Computed values

Task: estimate the LDA result for AlBN2 (P-6m2, No. 187) (pressurized to 4 GPa).
Answer: directionally averaged hole effective mass (harmonic mean) 1.670 m_e

Q: What does WC give for YAlN2 (I41/amd)?
A: The directionally averaged hole effective mass (harmonic mean) is 0.425 m_e.

Task: estimate the PBEsol result for SrAl2HfO6 (R32) (remark: doubtful).
Answer: directionally averaged hole effective mass (harmonic mean) 1.032 m_e

Task: estimate the PBE result for MgB2ZrO6 (R-3, No. 148) (ε_biax = -2.25% in the (0001) plane).
Answer: directionally averaged hole effective mass (harmonic mean) 2.387 m_e, E_strain 10.46 meV/atom and average in-plane stress (σxx + σyy)/2 (tensile > 0) -7.427 GPa

Q: What does PBEsol give for Hg3Mg3SeTe5 (P3m1, No. 156) (remark: doubtful: the gap is so narrow that the bands may be inverted)?
A: The directionally averaged hole effective mass (harmonic mean) is 0.115 m_e.

Task: estimate the PBEsol result for PbSe2O5 (lead diselenite) (P21/c, No. 14) (uniaxially strained by -0.5% along [010]).
Answer: directionally averaged hole effective mass (harmonic mean) 1.458 m_e, E_strain 0.170 meV/atom and applied uniaxial stress (σ > 0 for tension) -0.367 GPa

Q: What does LDA give for SnGeSi2O8 (Pmmm, No. 47)?
A: The directionally averaged hole effective mass (harmonic mean) is 1.308 m_e.

Task: estimate the optB88-vdW result for CdMg5Te6 (C2, No. 5) (uniaxially strained by +2% along [010]).
Answer: directionally averaged hole effective mass (harmonic mean) 0.440 m_e

Q: What does PBEsol give for Ba2YTaO6 (barium yttrium tantalate) (P4/mmm, No. 123) (+2% [110] uniaxial strain, lateral dimensions fixed) (remark: doubtful)?
A: The directionally averaged hole effective mass (harmonic mean) is 0.701 m_e.

Q: What does LDA give for ordered Ga0.5Al0.5Sb (Cm, No. 8)?
A: The directionally averaged hole effective mass (harmonic mean) is 0.115 m_e.

Task: estimate the WC result for zinc-blende InP (F-43m) (+2% uniaxial strain along [111], other dimensions held).
Answer: directionally averaged hole effective mass (harmonic mean) 0.086 m_e
As measured, unstrained InP (F-43m) has a hole mass of 0.6 m_e (300 K).

Q: What does PBEsol give for Al2TaNbS8 (C2) (remark: doubtful)?
A: The directionally averaged hole effective mass (harmonic mean) is 1.039 m_e.